Computed values

Calculations on Sb dissolved in Ag at 370°C under −1.5 GPa with DFT (PBEsol) (remark: positive pressure is hydrostatic tension) yield a relaxation volume per solute atom of 6.74 Å³ and a pre-exponential frequency factor of 2.10 THz.

With DFT (PBEsol), we obtain for Cd dissolved in Ag at 550°C under +0.4 GPa (remark: positive pressure is hydrostatic tension) a relaxation volume per solute atom of 1.99 Å³ and a pre-exponential frequency factor of 1.95 THz.